Within PBE, the cadmium zinc oxide CdZn3O4 (Cm) (under 12 GPa) is found to have an electron effective mass of 0.09 m_e.

GeSi7C8 (P3m1) was studied in GFN1-xTB (tight binding), where its electron effective mass equals 0.60 m_e.

Within PBEsol+SOC, Li3VTe3S (R3m) is found to have an electron effective mass of 1.65 m_e.

Within PBEsol, HfSiO4 (Fmmm) (keeping the TiSiO4 lattice) is found to have an electron effective mass of 0.73 m_e.

Within LDA, KO3Cl (Pnma) (+4.5% shear strain between [001] and [100]) (remark: doubtful) is found to have an electron effective mass of 3.64 m_e.

the lead zirconium titanium oxide Pb2ZrTiO6 (R3m) was studied in PBEsol (remark: doubtful), where its electron effective mass equals 1.19 m_e.

Within r2SCAN, InGa4P5 (I-4) (on the lattice of InGa4As5) is found to have an electron effective mass of 0.07 m_e.

Within PBEsol, the indium gallium aluminum selenide InGaAl2Se6 (Pm) (strained +4.5% in shear between [001] and [010]) is found to have an electron effective mass of 0.19 m_e.

GeSiO4 (P-6m2) was studied in PBE, where its electron effective mass equals 0.52 m_e.

Sn2Sc2SeTe4 (Cm) was studied in mBJ, where its electron effective mass equals 0.84 m_e.

Within SCAN, WMo2S4Se2 (P3m1) (+2.25% uniaxial strain along [1-100]) is found to have an electron effective mass of 0.60 m_e.

Within PBEsol, the Li-Be-Bi compound LiBeBi (P4/nmm) is found to have an electron effective mass of 0.32 m_e.

Within vdW-DF-cx, the magnesium cadmium mercury telluride Mg2Cd3Hg3Te8 (P222) is found to have an electron effective mass of 0.05 m_e.

Si2GeO6 (C2) ((001) in-plane biaxial strain of +2.4%) was studied in PBEsol, where its electron effective mass equals 0.53 m_e.

t-Se ((0001) plane strained biaxially by +3%, remaining dimensions unchanged) was studied in r2SCAN+D3(BJ), where its electron effective mass equals 0.27 m_e.

Al2AsSbO8 (P222) (on the lattice of Al2AsPO8) was studied in PBE+D3(BJ), where its electron effective mass equals 0.52 m_e.

the hafnium zirconium oxide Hf3ZrO8 (C2/m) was studied in LDA, where its electron effective mass equals 0.75 m_e.

SiC (P6_3/mmc) was studied in r2SCAN+D3(BJ), where its electron effective mass equals 0.39 m_e. In experiments on SiC (α, P63mc), the electron mass is 0.6 m_e (averaged effective mass).

Within PBEsol, SrHfTa2O8 (Cm) (-1.5% biaxial strain in the (001) plane) is found to have an electron effective mass of 0.88 m_e.

the titanium oxide TiO2 (P3_221) ((0001) in-plane biaxial strain of +0.75%) was studied in LDA, where its electron effective mass equals 1.68 m_e. In experiments on unstrained TiO2 (anatase, I41/amd), the electron mass is 1 m_e (approximate).

Mo4S5Se3 (P3m1) ((0001) in-plane biaxial strain of -2%) was studied in rev-vdW-DF2, where its electron effective mass equals 0.71 m_e.

the cesium copper chloride CsCuCl3 (C222_1) was studied in SCAN, where its electron effective mass equals 4.01 m_e.

Within PBEsol, In3Al3P4As2 (Cm) ((010) in-plane biaxial strain of +1.6%) is found to have an electron effective mass of 0.10 m_e.

the zinc vanadium oxide ZnV2O6 (C2) ((001) in-plane biaxial strain of +2.25%) was studied in PBE (remark: doubtful: the k-points may have missed a band edge, or a crossing of bands), where its electron effective mass equals 4.27 m_e.